First-principles data

formula  space group  method  atomic volume [A^3/atom]
LiAlSnSe4  I-4, #82  r2SCAN+rVV10  26.1
MgZn3O4  P3m1, #156  r²SCAN  11.8
NaZn2InTe4  I-42m, #121  HSE06+D3  31.4
PbPr3Te2  Immm, #71  r2SCAN+rVV10  33.3